{"compound": "Ag2As2Si", "space_group": "I-42d", "method": "DFT (r2SCAN)", "electron effective mass [electron masses]": 0.23}
{"compound": "MnGeTeO6", "space_group": "P312", "method": "r2SCAN+U", "formation energy [eV per atom]": -1.67}
{"compound": "BiCs3O3", "space_group": "P2_13", "method": "r2SCAN+rVV10", "electrons per atom (filled shells, Cs 5p)": 5.9, "band centre from the valence band top (filled shells, Cs 5p) [eV]": -7.49, "electrons per atom (filled shells, Bi 6s)": 1.4, "band centre from the valence band top (filled shells, Bi 6s) [eV]": -8.20, "electrons per atom (filled shells, Bi 6p)": 1.8, "band centre from the valence band top (filled shells, Bi 6p) [eV]": -2.27}
{"compound": "Al2CuMnPt2Ti2", "space_group": "P-4m2", "method": "DFT (r2SCAN)", "nearest neighbours (Cu–Al) [Å]": 2.64, "nearest neighbours (Pt–Al) [Å]": 2.64, "nearest neighbours (Ti–Pt) [Å]": 2.65, "nearest neighbours (Ti–Mn) [Å]": 2.67}
{"compound": "Ga4La2RhSn2", "space_group": "I4/mmm", "method": "DFT (r2SCAN)", "electrons per atom (filled shells, Sn 5p)": 2.4, "band centre from the Fermi level (filled shells, Sn 5p) [eV]": -3.32}
{"compound": "MgO12Rh3Y4", "space_group": "P-1", "method": "DFT (r2SCAN)", "mean Bader charge (Y) [e]": 2.24, "mean Bader charge (Mg) [e]": 1.75, "mean Bader charge (Rh) [e]": 1.40, "mean Bader charge (O) [e]": -1.24}
{"compound": "Sb3Se6Te", "space_group": "P2_1/m", "method": "r2SCAN+rVV10", "nearest neighbours (Te–Se) [Å]": 2.57, "nearest neighbours (Sb–Se) [Å]": 2.59}
{"compound": "In2SnBi3", "space_group": "P21/m", "method": "r2SCAN+rVV10", "nearest neighbours (In–Sn) [Å]": 3.01, "nearest neighbours (In–Bi) [Å]": 3.11, "nearest neighbours (Sn–Bi) [Å]": 3.12}